At the DFT-r2SCAN level, Sr2Ba2PBr5 (space group Immm) (remark: doubtful: the cell and its end members may not have kept one structure) shows a ΔE_mix vs. C2/m Sr4PBr5 and C2/m Ba4PBr5 of -13.76 meV per atom.